Calculated properties

According to HSE06@PBE, a 2D sheet of monoclinic YBi2SbS6 (space group Cm, monoclinic) (number of layers: 1) (remark: doubtful) has a VBM depth below vacuum of 6.3 eV. According to DFT-PBEsol, a neutral V_La center in L12 La3In (space group Pm-3m, cubic) (simulation box of 32 atoms) has a density of states N(E) averaged over approximately EF ± 0.4 eV of 1.248 states/eV per atom. According to DFT-HSE06, orthorhombic BaSrHf2O6 (space group Imm2, orthorhombic) has a calculated largest spacing between adjacent energy levels near the Fermi level of 5.421 eV and a calculated electronic gap between occupied and empty levels of 5.421 eV. According to DFT-PBE, the (11-20) surface of WC-type TaC (space group P-6m2) (9.1 Å film) (remark: doubtful: it includes the strain energy of another functional's geometry) has a surface energy σ of 2.6 J/m². When TaC (phase not stated) is measured, the mean surface energy is 1.29 J/m² (1373 K).